First-principles data

When the (100) surface of SnWO4 (P213) is calculated with r²SCAN, the surface formation energy is 0.3 J/m².

When GaZn$_{2}$AgSe$_{4}$ (Pc) is calculated with a fit to the RPA's screening (on r2SCAN's bands), the range-separation parameter μ is 1.21 Å⁻¹.